Q: What does r²SCAN give for the hafnium tungsten silicide Hf2WSi2 (P4/mbm, #127)?
A: The g(EF) is 0.25 per eV per atom.